First-principles data

At the r²SCAN level, Sc2IrO6 (P321, trigonal) shows a G-modulus of 69 GPa and a Young's modulus of 182 GPa.
At the MPB, on r²SCAN with the gap of HSE06 level, Na2Cu2HfS4 (C2/m) (gap: HSE06, wavelength: 2000, height: 400) shows a minimum pitch between two waveguides at 2000 nm of 1777 nm.
At the r²SCAN level, In2Ge2O7 (Fd-3m, cubic) shows a K_0 of 227 GPa.
According to G0W0 from r²SCAN (with r²SCAN's spin-orbit coupling added), MgZn2Te3 (Cc, monoclinic) has a calculated lowest direct G₀W₀ quasiparticle gap including SOC of 2.74 eV and a lowest direct bandgap relative to the fundamental bandgap (one-shot GW with spin-orbit interaction) of 0.00 eV.